formula, symmetry, case, functional, remark, "r_min(Au–As), charge state q = +1 [Å]", displacement of Au from the lattice site in charge state +1 [Å], "r_min(Au–As), charge state q = 0 [Å]", displacement of Au from the lattice site in charge state 0 [Å], "r_min(Au–As), charge state q = -2 [Å]", displacement of Au from the lattice site in charge state -2 [Å]
In3AlAs4, #215, "Au substitutional on Al (Au_Al), an ordered alloy", DD-RSH-CAM, this charge state isn't settled, 2.48, 0.19, 2.51, 0.06, 2.53, 0.02